Relaxed structures from a DFT study of these cases:
- a C dangling bond (backed by three Si) with Al in place of the C near the interface of SiO2 on the polar faces of 4H-SiC
- a C dangling bond (backed by three Si) near the interface of SiO2 on the polar faces of 4H-SiC

They can include metastable forms and reference structures, such as a clean host or a free molecule. Learned potentials proposed many of the starting structures, and made any amorphous part.

A periodic cell (AlC90H7O63Si120, charge -1, net moment 1 μB), relaxed in HSE06:
281
Lattice="11.0972 0 0 -0.4268 11.089 0 -0.8096 0.6209 25.9901" pbc="T T T"
C 4.119 4.701 0.522
C 3.169 7.607 0.644
C 5.033 1.601 0.657
C 0.941 5.38 0.749
C 6.17 6.88 0.716
C 8.262 9.026 0.718
C 10.802 0.072 0.792
C 7.979 1.041 0.757
C 9.929 3.08 0.82
C 7.013 3.907 0.812
C 9.165 6.078 0.828
C 0.171 8.312 0.831
C 5.312 9.808 0.798
C 2.344 10.487 0.792
Si 3.711 2.91 1.17
Si 2.751 5.843 1.181
Si 1.452 0.634 1.32
Si 5.743 5.16 1.315
Si 4.875 8.083 1.34
Si 7.035 10.331 1.283
Si 6.629 2.175 1.373
Si 0.554 3.624 1.358
Si 8.706 4.334 1.419
Si 7.848 7.333 1.366
Si 1.9 8.794 1.365
Si 9.959 9.496 1.4
Si 4.043 11.037 1.367
Si 9.644 1.369 1.508
Si -0.245 6.616 1.451
C 3.625 2.9 3.147
C 2.749 5.843 3.135
C 1.469 0.669 3.248
C 5.728 5.123 3.215
C 4.875 8.074 3.228
C 7.033 10.317 3.205
C 4.037 11.038 3.248
C 9.602 1.393 3.345
C 6.599 2.157 3.257
C 0.609 3.619 3.269
C 8.727 4.367 3.29
C -0.232 6.58 3.306
C 7.872 7.327 3.252
C 1.903 8.798 3.251
C 9.993 9.521 3.28
Si 3.178 1.187 3.828
Si 5.304 3.391 3.835
Si 2.338 4.117 3.795
Si 4.442 6.343 3.828
Si 6.588 8.578 3.84
Si 6.169 0.435 3.863
Si 0.22 1.901 3.901
Si 8.301 2.639 3.897
Si 10.444 4.847 3.893
Si 7.433 5.602 3.868
Si 1.492 7.069 3.855
Si 9.578 7.809 3.901
Si 3.603 9.311 3.864
Si 0.619 10.036 3.869
Si 8.726 10.757 3.903
C 3.184 1.176 5.749
C 5.314 3.385 5.746
C 2.344 4.125 5.725
C 4.451 6.348 5.735
C 6.587 8.57 5.743
C 6.169 0.42 5.759
C 0.202 1.899 5.789
C 8.298 2.636 5.78
C 10.44 4.855 5.779
C 7.439 5.602 5.76
C 1.491 7.073 5.754
C 9.582 7.81 5.784
C 3.606 9.307 5.763
C 0.62 10.031 5.775
C 8.722 10.758 5.786
Si 1.483 0.672 6.389
Si 9.583 1.4 6.379
Si 6.585 2.142 6.372
Si 3.611 2.894 6.373
Si 0.642 3.63 6.367
Si 8.728 4.366 6.372
Si 5.726 5.114 6.358
Si 2.76 5.841 6.374
Si -0.218 6.58 6.37
Si 7.862 7.333 6.364
Si 4.882 8.071 6.367
Si 1.905 8.8 6.382
Si 10.011 9.536 6.395
Si 7.014 10.283 6.393
Si 4.033 11.032 6.38
C 5.725 5.116 8.245
C -0.212 6.586 8.25
C 7.861 7.338 8.242
C 1.48 0.674 8.288
C 9.579 1.395 8.256
C 6.581 2.13 8.26
C 3.614 2.888 8.281
C 0.646 3.631 8.254
C 8.731 4.362 8.254
C 2.759 5.843 8.278
C 4.886 8.068 8.267
C 1.907 8.8 8.278
C 10.012 9.54 8.284
C 7.014 10.284 8.289
C 4.034 11.025 8.284
Si 10.042 3.109 8.842
Si 6.991 3.861 8.83
Si 9.163 6.12 8.821
Si 7.875 0.923 8.909
Si 4.882 1.656 8.931
Si 1.911 2.404 8.915
Si 4.033 4.61 8.91
Si 1.053 5.348 8.904
Si 6.163 6.835 8.884
Si 3.188 7.568 8.909
Si 0.199 8.305 8.896
Si 8.297 9.051 8.899
Si 5.307 9.789 8.915
Si 2.332 10.527 8.907
Si -0.662 11.271 8.901
C 10.054 3.096 10.705
C 6.983 3.851 10.683
C 9.163 6.124 10.671
C 7.879 0.926 10.822
C 1.909 2.412 10.825
C 4.038 4.611 10.82
C 1.052 5.344 10.816
C 6.165 6.833 10.783
C 3.193 7.57 10.818
C 0.194 8.298 10.788
C 8.296 9.049 10.795
C 5.309 9.787 10.823
C 2.328 10.527 10.8
C -0.667 11.278 10.795
C 4.88 1.653 10.864
Si 8.733 4.357 11.083
Si 1.473 0.678 11.4
Si 9.588 1.429 11.446
Si 6.606 2.167 11.443
Si 0.605 3.623 11.449
Si 5.771 5.095 11.381
Si 2.765 5.845 11.446
Si -0.257 6.563 11.389
Si 7.882 7.302 11.38
Si 1.898 8.802 11.41
Si 10.014 9.546 11.387
Si 7.02 10.284 11.433
Si 3.601 2.904 11.492
Si 4.901 8.063 11.456
Si 4.022 11.001 11.473
C 8.741 4.339 12.808
C 1.477 0.679 13.259
C 5.819 5.082 13.262
C -0.284 6.532 13.291
C 7.902 7.27 13.276
C 1.879 8.797 13.286
C 10.017 9.559 13.258
C 7.021 10.282 13.323
C 9.584 1.454 13.425
C 6.622 2.179 13.376
C 0.565 3.627 13.405
C 2.785 5.86 13.353
C 4.92 8.056 13.4
C 4.021 10.982 13.399
C 3.583 2.923 13.457
Si 10.194 4.793 13.836
Si 7.639 5.437 13.782
Si 9.597 7.814 13.836
Si 8.357 2.882 13.865
Si 4.557 6.299 13.913
Si 1.422 7.073 13.886
Si 0.619 10.047 13.875
Si 8.73 10.776 13.922
Si 6.171 0.432 13.959
Si 3.161 1.148 13.955
Si 0.226 1.873 13.985
Si 5.35 3.416 13.952
Si 2.247 4.198 14.035
Si 6.665 8.527 13.951
Si 3.556 9.216 14.025
C 8.721 4.408 15.124
H 1.262 7.144 15.333
O 4.795 6.162 15.543
O 9.542 7.942 15.466
O 0.672 10.212 15.521
O 6.067 0.45 15.577
O 2.951 1.028 15.586
O 0.427 1.653 15.647
O 5.513 3.629 15.584
O 6.995 8.561 15.583
O 3.326 8.94 15.643
O 8.737 10.511 15.553
O 1.993 4.484 15.653
Si 8.49 9 16.116
Si 1.529 0.54 16.212
H 8.703 4.448 16.209
Si 5.186 4.914 16.51
Si 6.221 0.752 17.141
H 10.392 1.765 17.068
Si 2.401 5.135 17.087
O 2.444 6.75 17.08
Si 3.079 8.245 17.101
O 7.454 1.773 17.327
O 3.88 4.572 17.395
O 6.269 5.275 17.646
O 4.888 1.463 17.739
O 8.754 8.939 17.682
O 4.538 8.184 17.778
O 1.225 11.486 17.812
O 10.024 1.56 17.936
O 6.066 10.406 17.853
O 2.087 9.095 18.057
O 1.512 4.593 18.323
Si 8.612 2.159 18.385
O 8.712 3.781 18.507
Si 5.575 9.069 18.628
O 8.948 6.478 18.709
Si 8.39 7.986 18.93
Si 1.481 10.315 18.933
O 6.779 8.072 19.031
Si 4.551 2.215 19.14
Si 5.876 5.034 19.241
O 2.992 2.613 19.271
O 5.483 3.482 19.406
Si 8.695 5.071 19.488
O 0.074 10.007 19.648
Si 1.889 3.72 19.652
H 4.826 5.931 19.71
O 8.19 1.461 19.779
O 4.853 9.552 19.971
O 7.217 5.229 20.125
O 0.533 3.015 20.181
O 2.514 10.658 20.152
O 4.958 1.159 20.278
O 9.048 8.595 20.254
O 9.784 4.845 20.649
Si 4.062 10.76 20.67
Si -0.997 9.679 20.816
O 2.442 4.665 20.871
Si 8.687 1.158 21.283
Si -0.504 3.597 21.297
O 9.264 10.974 21.298
O 9.558 2.452 21.734
O 1.045 6.683 21.774
O -0.232 8.998 22.063
O 7.36 0.923 22.191
Si 1.672 5.244 22.189
O 4.543 10.662 22.208
O 0.434 4.206 22.484
Si 0.189 7.623 22.781
Si 5.633 11.53 23.063
O 9.949 6.798 23.222
O 2.564 5.492 23.508
O 5.215 1.591 23.775
O 1.151 7.911 24.047
O 8.847 4.461 24.125
O 4.133 3.703 24.267
O 5.099 6.004 24.309
O 3.93 8.179 24.294
O 6.661 8.274 24.285
O 2.365 10.105 24.339
O 8.705 10.372 24.35
O 6.167 10.679 24.31
O 2.659 1.556 24.409
O 9.715 2.021 24.355
O -0.007 11.239 24.366
Si 9.56 5.898 24.507
Si 3.705 5.186 24.638
Si 4.121 2.2 24.782
Si 5.322 7.521 24.842
Si 2.436 8.558 24.792
Si 7.308 9.684 24.858
Si 9.622 11.621 24.935
Si 1.493 11.302 24.958
Si 8.766 3.132 25.09
O -0.127 5.785 25.324
O 7.406 2.159 25.361
O 8.482 6.745 25.376
H 6.25 4.517 25.709
H -0.659 8.878 25.727
H 4.469 10.441 25.696
Al 1.052 3.055 25.849

A periodic cell (AlC90H7O63Si120, charge -2), relaxed in HSE06:
281
Lattice="11.0972 0 0 -0.4268 11.089 0 -0.8096 0.6209 25.9901" pbc="T T T"
C 4.099 4.683 0.536
C 5.01 1.607 0.651
C 6.161 6.873 0.732
C 3.158 7.606 0.661
C 8.259 9.026 0.73
C 10.813 0.086 0.786
C 7.968 1.045 0.779
C 9.947 3.071 0.825
C 7.012 3.905 0.823
C 0.939 5.359 0.771
C 9.161 6.073 0.835
C 0.168 8.307 0.838
C 5.306 9.807 0.806
C 2.331 10.518 0.79
Si 3.595 2.872 1.157
Si 2.742 5.833 1.188
Si 1.476 0.754 1.283
Si 0.623 3.549 1.344
Si 5.728 5.144 1.32
Si 4.866 8.082 1.345
Si 7.029 10.333 1.288
Si 6.605 2.177 1.375
Si 8.716 4.321 1.419
Si 7.844 7.329 1.372
Si 1.893 8.819 1.362
Si 9.967 9.51 1.396
Si 4.03 11.046 1.357
Si 9.648 1.367 1.508
Si -0.243 6.605 1.458
C 2.745 5.841 3.148
C 3.625 2.899 3.168
C 5.725 5.121 3.226
C 4.87 8.074 3.237
C 7.029 10.316 3.213
C 1.467 0.671 3.255
C 6.592 2.158 3.267
C 0.608 3.621 3.281
C 8.727 4.365 3.296
C -0.237 6.581 3.316
C 7.869 7.326 3.261
C 1.898 8.803 3.255
C 9.992 9.525 3.284
C 4.033 11.04 3.251
C 9.603 1.393 3.352
Si 3.17 1.19 3.829
Si 5.294 3.389 3.837
Si 2.335 4.111 3.8
Si 4.438 6.341 3.829
Si 6.584 8.578 3.84
Si 6.162 0.436 3.862
Si 0.225 1.902 3.901
Si 8.299 2.636 3.894
Si 10.447 4.842 3.889
Si 7.431 5.599 3.867
Si 1.49 7.071 3.853
Si 9.576 7.812 3.9
Si 3.598 9.315 3.861
Si 0.619 10.048 3.862
Si 8.725 10.759 3.901
C 2.342 4.127 5.738
C 4.449 6.348 5.743
C 6.584 8.571 5.749
C 6.166 0.421 5.765
C 3.182 1.176 5.76
C 0.199 1.9 5.799
C 8.296 2.636 5.785
C 5.314 3.387 5.757
C 10.437 4.857 5.785
C 7.438 5.602 5.766
C 1.489 7.074 5.759
C 9.579 7.813 5.789
C 3.603 9.308 5.768
C 0.617 10.031 5.78
C 8.72 10.759 5.792
Si 1.481 0.672 6.387
Si 9.582 1.401 6.377
Si 6.583 2.144 6.372
Si 3.61 2.895 6.372
Si 0.639 3.631 6.366
Si 8.726 4.366 6.37
Si 5.725 5.114 6.358
Si 2.757 5.842 6.374
Si -0.221 6.581 6.368
Si 7.86 7.333 6.362
Si 4.878 8.072 6.366
Si 1.901 8.802 6.379
Si 10.01 9.538 6.393
Si 7.011 10.284 6.391
Si 4.03 11.033 6.38
C 7.859 7.339 8.246
C 1.478 0.675 8.294
C 9.576 1.396 8.261
C 6.58 2.13 8.266
C 3.612 2.889 8.288
C 0.644 3.633 8.26
C 8.729 4.362 8.26
C 5.724 5.118 8.252
C 2.757 5.846 8.285
C -0.213 6.588 8.254
C 4.884 8.07 8.271
C 1.906 8.802 8.283
C 10.01 9.541 8.289
C 7.012 10.285 8.293
C 4.033 11.026 8.29
Si 10.041 3.11 8.842
Si 6.989 3.862 8.831
Si 9.161 6.12 8.821
Si 7.874 0.924 8.909
Si 4.88 1.657 8.931
Si 1.909 2.405 8.915
Si 4.031 4.612 8.91
Si 1.051 5.35 8.903
Si 6.161 6.837 8.884
Si 3.186 7.57 8.909
Si 0.197 8.307 8.895
Si 8.295 9.053 8.898
Si 5.306 9.79 8.915
Si 2.33 10.528 8.908
Si -0.664 11.272 8.901
C 10.053 3.098 10.71
C 6.982 3.852 10.687
C 9.162 6.126 10.674
C 7.878 0.928 10.827
C 1.908 2.414 10.83
C 4.037 4.613 10.825
C 1.051 5.346 10.82
C 6.164 6.835 10.787
C 3.192 7.572 10.822
C 0.194 8.3 10.793
C 8.295 9.051 10.799
C 5.308 9.789 10.827
C 2.327 10.529 10.804
C -0.668 11.279 10.8
C 4.879 1.655 10.87
Si 8.732 4.358 11.084
Si 1.472 0.68 11.401
Si 9.588 1.43 11.446
Si 6.605 2.168 11.444
Si 0.604 3.625 11.449
Si 5.77 5.097 11.381
Si 2.764 5.847 11.446
Si -0.258 6.565 11.389
Si 7.881 7.304 11.38
Si 1.897 8.804 11.412
Si 10.013 9.547 11.388
Si 7.019 10.285 11.433
Si 3.6 2.905 11.493
Si 4.9 8.065 11.456
Si 4.021 11.003 11.474
C 8.74 4.341 12.81
C 1.476 0.681 13.263
C 5.818 5.085 13.265
C -0.284 6.534 13.295
C 7.901 7.272 13.28
C 1.879 8.8 13.291
C 10.017 9.561 13.262
C 7.02 10.284 13.326
C 9.584 1.456 13.431
C 6.621 2.181 13.381
C 0.564 3.629 13.409
C 2.785 5.862 13.355
C 4.92 8.059 13.403
C 4.02 10.984 13.402
C 3.582 2.925 13.462
Si 10.194 4.795 13.837
Si 7.639 5.439 13.784
Si 9.596 7.817 13.838
Si 8.357 2.885 13.868
Si 4.556 6.302 13.913
Si 1.422 7.074 13.888
Si 0.618 10.049 13.879
Si 8.729 10.778 13.924
Si 6.17 0.434 13.961
Si 3.161 1.15 13.958
Si 0.226 1.876 13.988
Si 5.349 3.419 13.954
Si 2.247 4.2 14.035
Si 6.665 8.529 13.952
Si 3.557 9.219 14.027
C 8.72 4.411 15.127
H 1.265 7.145 15.335
O 4.798 6.168 15.544
O 9.54 7.944 15.47
O 0.669 10.215 15.525
O 6.068 0.446 15.58
O 2.952 1.027 15.59
O 5.514 3.635 15.586
O 6.992 8.562 15.585
O 3.331 8.946 15.648
O 8.735 10.512 15.556
O 0.432 1.659 15.65
O 1.995 4.491 15.654
Si 8.487 9.002 16.118
Si 1.529 0.543 16.217
H 8.703 4.452 16.212
Si 5.188 4.921 16.51
Si 6.221 0.754 17.143
H 10.396 1.786 17.061
Si 2.403 5.143 17.087
O 2.448 6.758 17.079
Si 3.084 8.253 17.107
O 7.452 1.777 17.325
O 3.882 4.581 17.395
O 6.271 5.284 17.645
O 4.886 1.468 17.734
O 8.749 8.943 17.684
O 4.54 8.192 17.79
O 1.225 11.487 17.817
O 10.022 1.558 17.921
O 6.063 10.411 17.861
O 2.093 9.102 18.061
O 1.512 4.602 18.317
Si 8.614 2.156 18.384
O 8.711 3.78 18.505
Si 5.574 9.078 18.645
O 8.94 6.48 18.7
Si 8.389 7.99 18.935
Si 1.487 10.319 18.944
O 6.778 8.08 19.041
Si 4.551 2.22 19.136
Si 5.88 5.038 19.241
O 2.994 2.621 19.258
O 5.487 3.485 19.395
Si 8.698 5.073 19.484
Si 1.892 3.728 19.649
H 4.829 5.934 19.712
O 0.083 9.997 19.655
O 8.198 1.443 19.769
O 4.853 9.563 19.986
O 7.221 5.23 20.124
O 0.535 3.019 20.162
O 2.52 10.669 20.158
O 4.962 1.166 20.272
O 9.053 8.596 20.253
O 9.795 4.855 20.632
Si 4.066 10.775 20.69
Si -0.987 9.672 20.83
O 2.447 4.674 20.86
Si 8.7 1.154 21.279
Si -0.497 3.603 21.285
O 9.283 10.976 21.292
O 9.558 2.463 21.7
O 1.034 6.677 21.766
O -0.234 8.981 22.071
O 7.373 0.905 22.173
Si 1.679 5.248 22.187
O 4.544 10.691 22.224
O 0.442 4.205 22.464
Si 0.182 7.602 22.795
Si 5.655 11.547 23.077
O 9.938 6.78 23.224
O 2.578 5.503 23.49
O 5.297 1.648 23.775
O 8.855 4.446 24.13
O 1.15 7.873 24.052
O 2.772 1.454 24.298
O 9.615 1.959 24.289
O 4.13 3.7 24.251
O 5.079 5.997 24.33
O 3.919 8.178 24.31
O 6.643 8.269 24.298
O 6.181 10.679 24.311
O -0.014 11.222 24.334
O 2.315 10.075 24.358
O 8.717 10.332 24.364
Si 9.55 5.889 24.525
Si 3.682 5.168 24.656
Si 4.14 2.194 24.767
Si 2.418 8.544 24.81
Si 5.306 7.513 24.86
Si 7.311 9.673 24.87
Si 1.484 11.328 24.947
Si 9.626 11.614 24.927
Si 8.774 3.11 25.095
O -0.143 5.844 25.342
O 7.391 2.169 25.391
O 8.449 6.726 25.379
Al 1.019 3.083 25.636
H 6.244 4.513 25.72
H -0.663 8.877 25.735
H 4.46 10.436 25.704
